| formula | space group | system | functional | remark | result |
|---|---|---|---|---|---|
| Ni3In | P63/mmc | Ti substituting for In, 1 in 6 | r2SCAN meta-GGA | doubtful | substitution energy -1.25 eV |
| Ir4Ta3W | #47 | Cu_Ir (next to 4 Ir and 8 Ta), 1 out of 16 | HSE06 hybrid DFT | - | substitution energy 1.71 eV |
| (110)-oriented rock-salt GaTe surface | #225 | 10.2 Å thick film | r2SCAN meta-GGA | - | work function 4.68 eV |
| (001)-oriented Br4Cl2ReTl2 surface | #12 | 17.7 Å thick film | HSE06 hybrid DFT | not the ground state | mean distance to the nearest neighbour 2.658 Å; distance between the film's outermost nuclei 14.98 Å; shortest distance between two atoms 2.329 Å |
| Al2InN2P | #8 | O_N (site 3 of 4), 1 out of 12 | AM05 | - | calculated gap between filled and empty levels 0.000 eV |
| La2Sc | R32 | K substituting for La (next to 6 La and 6 Sc), 1 in 16 | SevenNet-l3i5 (machine-learned potential) | - | substitution energy 1.54 eV |
| Mn3PtRh2 | #164 | - | vdW-DF2 | - | magnetic moment 2.18 μB per atom |
| Bi2N2OSTh4 | #21 | - | MACE-MPA-0 (machine-learned potential) | - | bulk modulus 71 GPa |
| C3Nb4TaV | #1 | neutral Vac_V, 36-atom simulation cell, with respect to the elemental phases | MACE-MPA-0 (machine-learned potential) | - | formation energy 3.89 eV |
| (001)-oriented BaSe2Te surface | #15 | 7.2 Å thick film | HSE12 | - | calculated band gap 1.48 eV |
| MnS2 | #166 | - | HSE06 hybrid DFT | - | magnetic moment 1.00 μB per atom |
| MoCuAl2 | Cmmm | neutral N interstitial, 32-atom cell, from the pure elements | r2SCAN meta-GGA | - | formation energy 0.04 eV |
| ordered BaSe0.25Te0.75 | #65 | neutral V_Te (site 2 of 2), 32-atom simulation cell, with respect to the elemental phases | vdW-DF2 | doubtful: it includes the strain energy of another functional's geometry | formation energy 5.25 eV |
| ordered Sc0.375Ga0.625N | #119 | - | MACE-MPA-0+D3(BJ) (machine-learned potential) | - | formation energy -0.96 eV per atom |
| S4Sc3 | #2 | Cl_S (4-fold site), 1 out of 16 | rVV10 | doubtful: it includes the strain energy of another functional's geometry | substitution energy 0.16 eV |
| CaRh3O4 | Pm-3n | neutral Ca-on-Rh antisite, 32-atom cell | r2SCAN meta-GGA | - | mean outward shift of the defect site's first shell of neighbours 0.133 Å; largest shift of a host atom 0.133 Å |